Computed values

r²SCAN gives SrRhSb (P21/c) a density ρ of 6.62 g/cm3, a signed distance to the hull of all other phases (positive above) of -9 meV atom⁻¹, an atomization energy per atom of 4.14 eV atom⁻¹ and a DOS(EF) of 0.26 per eV per atom.
r2SCAN+rVV10 gives K2NiF4-type Rb2ZnF4 a density ρ of 4.54 g/cm3 and an atomization energy per atom of 3.89 eV atom⁻¹.
r²SCAN predicts that CaZnIn (Pnma) has a density ρ of 5.16 g/cm3, a signed distance to the hull of all other phases (positive above) of -12 meV atom⁻¹, an atomization energy per atom of 2.45 eV atom⁻¹ and a DOS(EF) of 0.36 per eV per atom.
r²SCAN gives Ti2VC2 (C2/m) a density ρ of 4.91 g/cm3, a signed distance to the hull of all other phases (positive above) of 73 meV atom⁻¹, an atomization energy per atom of 6.62 eV atom⁻¹ and a DOS(EF) of 0.37 per eV per atom.
r2SCAN+rVV10 predicts that zinc blende GaP (F-43m) has a density ρ of 4.16 g/cm3 and an atomization energy per atom of 3.80 eV atom⁻¹. Experiment gives it a density of 4138 kg/m³ (zincblende, 298 K) and a cohesive energy of 3.56 eV per atom.
r²SCAN gives Hf2Al (I4/mcm) a density ρ of 10.50 g/cm3, a signed distance to the hull of all other phases (positive above) of 37 meV atom⁻¹, an atomization energy per atom of 5.75 eV atom⁻¹ and a DOS(EF) of 0.87 per eV per atom. Experimentally, it has a density of 10.283 g/cm³ (X-ray).
r2SCAN+rVV10 gives ordered Mg0.25Zn0.75O (I-42m) a density ρ of 5.05 g/cm3, a signed distance to the hull of all other phases (positive above) of 42 meV atom⁻¹ and an atomization energy per atom of 4.25 eV atom⁻¹.
r2SCAN+rVV10 predicts that 4Hb-TaSe2 (P63/mmc) has a density ρ of 8.51 g/cm3, a signed distance to the hull of all other phases (positive above) of 9 meV atom⁻¹, an atomization energy per atom of 5.51 eV atom⁻¹ and a DOS(EF) of 0.44 per eV per atom. In experiments on TaSe2 (α), the density is 8.6 g/cm³.
r²SCAN predicts that TiPd2Be (P4/mmm) has a density ρ of 8.46 g/cm3, a signed distance to the hull of all other phases (positive above) of 0 meV atom⁻¹, an atomization energy per atom of 4.75 eV atom⁻¹ and a DOS(EF) of 0.44 per eV per atom.
r²SCAN predicts that Gd2Cu2Tl (P4/mbm) has a density ρ of 9.84 g/cm3, a signed distance to the hull of all other phases (positive above) of 10 meV atom⁻¹, an atomization energy per atom of 3.89 eV atom⁻¹ and a DOS(EF) of 0.48 per eV per atom.
r2SCAN+rVV10 predicts that Ca8Mn15CoSb16 (Cm) has a density ρ of 5.09 g/cm3, a signed distance to the hull of all other phases (positive above) of 25 meV atom⁻¹ and an atomization energy per atom of 3.58 eV atom⁻¹.
r²SCAN predicts that HfZr2Se6 (P-3m1) has a density ρ of 5.75 g/cm3, a signed distance to the hull of all other phases (positive above) of 1 meV atom⁻¹ and an atomization energy per atom of 5.23 eV atom⁻¹.
r²SCAN predicts that LiPd2Bi (Fm-3m) has a density ρ of 10.38 g/cm3, a signed distance to the hull of all other phases (positive above) of 0 meV atom⁻¹, an atomization energy per atom of 3.44 eV atom⁻¹ and a DOS(EF) of 0.41 per eV per atom.
optB86b-vdW predicts that PbGeS2 (Pmc21) has a density ρ of 6.15 g/cm3 and a signed distance to the hull of all other phases (positive above) of 11 meV atom⁻¹.
r²SCAN gives Ag8Hg3RhSn4Se16 (Cm) a density ρ of 6.18 g/cm3, a signed distance to the hull of all other phases (positive above) of 57 meV atom⁻¹, an atomization energy per atom of 2.86 eV atom⁻¹ and a DOS(EF) of 0.01 per eV per atom.
r²SCAN predicts that HfTaFe4 (P-3m1) has a density ρ of 11.52 g/cm3, a signed distance to the hull of all other phases (positive above) of 13 meV atom⁻¹, an atomization energy per atom of 5.65 eV atom⁻¹ and a DOS(EF) of 0.70 per eV per atom.